When Zn substituting for one Si atom in the outermost atomic layer of Si-terminated IrSi(011) (axes b < a < c) is calculated with RPBE on rescaled rev-vdW-DF2 geometries (remark: the same calculation in rev-vdW-DF2 missed its lab check on pure metals), the E_sub (Zn replacing Si, solid Zn and Si as references) is 0.85 eV and the E_segr from a like site at 4.5 Å depth to this site (negative if exothermic) is -0.87 eV.
When one phosphorus atom incorporated on the cobalt sublattice of CoAl at 0.2 Å below the Al/Co-terminated (110) face (P relaxes off the site) is calculated with BEEF-vdW on rescaled rev-vdW-DF2 geometries (remark: the same calculation in rev-vdW-DF2 missed its lab check on pure metals), the energy to replace one cobalt atom with phosphorus, referred to gaseous PH₃ less 3/2 H₂ and to ferromagnetic solid cobalt is -0.13 eV and the E_segr from a like site at 4.1 Å depth to this site (negative if exothermic) is -2.38 eV.
When the N_Cu defect 1.2 Å below the Cu(110) surface (N relaxes off the site) is calculated with rev-vdW-DF2 (remark: this method missed its lab check on pure metals; metastable, as a structure with a displaced host atom lies lower), the E_form(N_Cu) with respect to NH₃(g) − 3/2 H₂(g) and solid Cu is 2.28 eV and the E_segr from a like site at 3.7 Å depth to this site (negative if exothermic) is -1.21 eV.
We ran BEEF-vdW on rescaled rev-vdW-DF2 geometries on one Hf atom replacing one Al atom 4.0 Å under the Al-terminated (110) face of Al₃Ta (remark: the same calculation in rev-vdW-DF2 missed its lab check on pure metals) and found that its E_sub (Hf replacing Al, solid Hf and Al as references) is 0.71 eV.
When I in place of one Si atom in the top plane of the Ru/Si-terminated CsCl-type RuSi(110) surface (I relaxes off the site) is calculated with BEEF-vdW on rescaled rev-vdW-DF2 geometries (remark: the same calculation in rev-vdW-DF2 missed its lab check on pure metals), the I-for-Si substitutional energy with μ(I) = E(HI, gas) − ½E(H₂, gas) and μ(Si) = E(solid Si) per atom is -0.02 eV and the E_segr from a like site at 4.2 Å depth to this site (negative if exothermic) is -5.31 eV.
When one zinc atom incorporated on the scandium sublattice of Al₃Sc at 0.2 Å below the Al/Sc-terminated (111) face is calculated with BEEF-vdW on rescaled rev-vdW-DF2 geometries (remark: the same calculation in rev-vdW-DF2 missed its lab check on pure metals), the E_sub (Zn replacing Sc, solid Zn and Sc as references) is 1.71 eV and the E_segr from a like site at 4.9 Å depth to this site (negative if exothermic) is -1.02 eV.
When the O_Ru defect 0.3 Å below the Ru(101̄1) surface (O relaxes off the site) is calculated with r²SCAN+rVV10 on rescaled rev-vdW-DF2 geometries (remark: the same calculation in rev-vdW-DF2 missed its lab check on pure metals; metastable, as the impurity lies lower away from the site), the substitution energy ΔE_sub (O reservoir: H₂O gas minus H₂, Ru reservoir: solid Ru) is 0.76 eV and the E_segr from a like site at 4.4 Å depth to this site (negative if exothermic) is -3.11 eV.
We ran rev-vdW-DF2 on Si in place of one Ti atom 3.8 Å below the Si/Ti-terminated Ti5Si3(0001) surface (remark: this method missed its lab check on pure metals) and found that its E_sub (Si replacing Ti, solid Si and Ti as references) is 1.60 eV.
When the S_Pt defect 4.6 Å below the Pt(111) surface is calculated with RPBE on rescaled rev-vdW-DF2 geometries (remark: the same calculation in rev-vdW-DF2 missed its lab check on pure metals), the substitution energy ΔE_sub (S reservoir: H₂S gas minus H₂, Pt reservoir: solid Pt) is 1.28 eV.
When Ru-site Mg in amorphous Ru₅₀Ta₅₀ (mean over sites) is calculated with RPBE on r²SCAN geometries (remark: not checked against measurements; a learned potential made the glass; only 2 sites gave a value), the substitution energy relative to bulk Mg and bulk Ru is 0.99 eV.
When substitutional Ge at a lattice site 2.0 Å below the ferromagnetic Ni(111) surface is calculated with r²SCAN+rVV10 on rescaled rev-vdW-DF2 geometries (remark: the same calculation in rev-vdW-DF2 missed its lab check on pure metals), the substitution energy of Ge for Ni relative to solid Ge and ferromagnetic bulk Ni is -0.76 eV and the E_segr from a like site at 4.0 Å depth to this site (negative if exothermic) is 0.04 eV.
When B in place of one Ni atom 0.7 Å below the Si-terminated NiSi2(111) surface is calculated with rev-vdW-DF2 (remark: this method missed its lab check on pure metals), the energy to replace one nickel atom with boron, referred to gaseous BH₃ less 3/2 H₂ and to ferromagnetic solid nickel is 1.63 eV and the E_segr from a like site at 3.8 Å depth to this site (negative if exothermic) is -0.47 eV.
When Sb filling a single Ni vacancy 4.4 Å beneath the δ-Ni₂Si(100) surface with Ni termination (axes b < a < c) is calculated with rev-vdW-DF2 (remark: this method missed its lab check on pure metals; the clean slab may be magnetic; run without spin, though it may be magnetic), the energy to replace one nickel atom with antimony, referred to gaseous SbH₃ less 3/2 H₂ and to ferromagnetic solid nickel is 2.25 eV.
We ran r²SCAN+rVV10 on rescaled rev-vdW-DF2 geometries on B in place of one Sc atom 2.6 Å below the Sc-terminated ScSi(010) surface (axes c < a < b, B relaxes off the site) (remark: the same calculation in rev-vdW-DF2 missed its lab check on pure metals; metastable, as a structure with a displaced host atom lies over 1 eV lower) and found that its E_form(B_Sc) with respect to BH₃(g) − 3/2 H₂(g) and solid Sc is 3.48 eV.
When one germanium atom incorporated on the ruthenium sublattice of RuAl at 2.1 Å below the Al/Ru-terminated (110) face is calculated with rev-vdW-DF2 (remark: this method missed its lab check on pure metals), the E_sub (Ge replacing Ru, solid Ge and Ru as references) is 0.42 eV and the E_segr from a like site at 4.2 Å depth to this site (negative if exothermic) is -0.59 eV.
When Ag in place of one Pd atom 1.9 Å below the Pd(100) surface is calculated with rev-vdW-DF2 (remark: this method missed its lab check on pure metals), the E_sub (Ag replacing Pd, solid Ag and Pd as references) is -0.04 eV and the E_segr from a like site at 3.9 Å depth to this site (negative if exothermic) is -0.03 eV.